Crystal & Space group & Theory & Remark & Magnetic moment [μB/atom] \\
\hline
Hf$_{2}$MoAl$_{3}$ & P6$_{3}$/mmc, no. 194 & r²SCAN & the magnetic order is undecided & 0.00 \\
NaLi$_{2}$Ti$_{8}$Ga$_{7}$Al$_{2}$ & Cmcm, no. 63 & r2SCAN+rVV10 & - & 0.00 \\
LiCu$_{2}$AsSe$_{4}$ & I$\bar{4}$, no. 82 & HSE06 & - & 0.00 \\
Mg6Zn14UTe3O32 & C2 & HSE06 & - & 0.00 \\
BiCuSe$_{2}$ & Pnma, no. 62 & r²SCAN & - & 0.00 \\
RbSr3Cu11CoO16 & Cm & HSE06 & the magnetic order is undecided & 0.03 \\
Na$_{6}$WO$_{4}$(O$_{2}$)$_{2}$ & Fd$\bar{3}$m, no. 227 & r²SCAN & - & 0.00 \\
Rh$_{5}$Cd$_{2}$B$_{2}$As & P4/mbm, no. 127 & LDA & - & 0.00 \\